Calculated properties

compound, space group, case, theory, remark, ΔEf [eV]
Ni9SiSb2, P4/mmm, "neutral Si vacancy, 48-atom cell, from the pure elements", PET-OMAD-S (machine-learned potential), -, 3.26
Sc4AsS3, I4/mmm, "v_Sc^{0} center (next to 1 As and 5 S), relative to the pure elements, supercell of 32 atoms", DFT (PBEsol), -, 1.87
AlGa2InSb4, P-42m, "v_In^{0} center, relative to the pure elements, supercell of 32 atoms", r2SCAN meta-GGA, -, 2.82
Al4Ga3Ba, P4/mmm, "H_i^{0} center, relative to the pure elements, supercell of 32 atoms", DFT (PBEsol), -, 0.42
AgPt3Sc4, R-3m, "v_Pt^{0} center (14-fold site), relative to the pure elements, supercell of 32 atoms", HSE06 hybrid DFT, doubtful: it includes the strain energy of another functional's geometry, 2.89
ZrP2O6F2, -, "neutral O vacancy in a sheet, 33-atom cell, from the pure elements", HSE06 hybrid DFT, -, 4.61
Pt2Pd3, I4/mmm, "neutral Pt vacancy, 25-atom cell, Pd-rich", r²SCAN+SOC, doubtful: it includes the strain energy of another functional's geometry, 1.10
Mg2Pb2S3Se, Pm, "neutral Cu interstitial, 32-atom cell, from the pure elements", r²SCAN+SOC, doubtful: it includes the strain energy of another functional's geometry, 1.70
Cu2Pt7Ba3, R-3m, "v_Cu^{0} center, relative to the pure elements, supercell of 36 atoms", vdW-DF2, doubtful: it includes the strain energy of another functional's geometry, -0.13
Ca2RhPt3Si4, P-4m2, "neutral Ca-on-Pt antisite (4-fold site), 40-atom cell, from the pure elements", DFT (PBEsol), -, 3.44
MoW3S3Se5, P3m1, "v_Se^{0} center (site 5 of 5), relative to the pure elements, supercell of 36 atoms", DFT-LDA, doubtful: it includes the strain energy of another functional's geometry, 3.10
AuPd14Mn, P4/mmm, "Au_Pd^{0} center (site 3 of 5), relative to the pure elements, supercell of 32 atoms", HSE06 hybrid DFT, doubtful: it includes the strain energy of another functional's geometry, -0.12